Calculated properties

Mg7La [P4/mmm], +2% (001) biaxial strain
functional: PBEsol
remark: without LO-TO splitting
highest phonon wavenumber at q = 0 (without LO–TO splitting): 235 cm^-1

Sn5ZnSe6 [R3]
functional: PET-MAD-S 1.6 (machine-learned potential)
remark: without LO-TO splitting
highest phonon wavenumber at q = 0 (without LO–TO splitting): 164 cm^-1

AuZn2 [I4/mmm]
functional: PBEsol
remark: without LO-TO splitting
highest phonon wavenumber at q = 0 (without LO–TO splitting): 177 cm^-1

SnSi5 [Imm2], at 1 GPa
functional: PBEsol
remark: without LO-TO splitting
highest phonon wavenumber at q = 0 (without LO–TO splitting): 504 cm^-1

ordered NbS0.75Se1.25 [P3m1]
functional: GFN1-xTB (tight binding)
remark: without LO-TO splitting
highest phonon wavenumber at q = 0 (without LO–TO splitting): 328 cm^-1

hexagonal close-packed palladium
functional: r2SCAN
remark: without LO-TO splitting
highest phonon wavenumber at q = 0 (without LO–TO splitting): 214 cm^-1

chalcopyrite cadmium silicon diarsenide, +4.5% (001) biaxial strain
functional: r2SCAN
remark: without LO-TO splitting
highest phonon wavenumber at q = 0 (without LO–TO splitting): 379 cm^-1

Bi2SSeTe [R3m]
functional: PET-MAD-S 1.6+D3(BJ) (machine-learned potential)
remark: without LO-TO splitting
highest phonon wavenumber at q = 0 (without LO–TO splitting): 201 cm^-1